Computed values

compound, symmetry, case, experiment, functional, remark, result
Zn7Hg2S3Te6, Cm, -, -, r2SCAN0, -, calculated band gap 1.78 eV
In2GaAl3P6, P31m, -, -, MACE-MPA-0 (machine-learned potential), -, volume 22.6 Å³/atom
21R-SiC, R3m, -, "band gap = 2.86 eV (21R, exciton energy gap, at 4.2 or 6 K)", optB86b-vdW, -, calculated widest gap near the Fermi level 1.885 eV; calculated gap between filled and empty levels 1.885 eV
pyrite-type PdSe2, -, "(100) facet, 6.2 Å film", -, GGA-PBE, -, density of states within about 0.2 eV of the Fermi level 0.241 states/eV per atom
Ru2GeSi, P21, "(001) surface, 14.3 Å film", -, optB86b-vdW, -, work function 4.73 eV
WGeSi, Cm, "neutral point defect Vac_W (next to 8 Ge and 2 Si), 36-atom cell, from the pure elements", -, DFT-LDA, doubtful: it includes the strain energy of another functional's geometry, defect formation energy 1.81 eV
LaYO3, R32, -, -, GGA-PBEsol, -, calculated band gap 3.82 eV
PbSn3O8, Cmmm, "neutral point defect Vac_Sn (site 1 of 2), 24-atom cell", -, vdW-DF-cx, -, net spin moment of the cell 4 μB; largest spin moment on one atom 0.656 μB